Computed values

Q: What does r2SCANh give for Li22Mg5Mn4N18 [P1] (remark: the magnetic order is undecided)?
A: The net magnetic moment μ is 0.12 μ_B/atom.

Task: estimate the r2SCAN+rVV10 result for tetragonal SnHgRb2Te4 [I-42m].
Answer: net magnetic moment μ 0.00 μ_B/atom

Task: estimate the r2SCAN result for La2Fe3CoGe4 [C222] (remark: the magnetic order is undecided).
Answer: net magnetic moment μ 0.00 μ_B/atom

Task: estimate the r2SCAN+rVV10 result for monoclinic MnCrAsF [P2/m].
Answer: net magnetic moment μ 0.08 μ_B/atom